Computed values

r2SCAN predicts that Zn in an interstitial position in zinc blende GeSi (remark: this charge state isn't settled) has a Zn–Si nearest-neighbour bond length for charge +1 of 2.46 Å.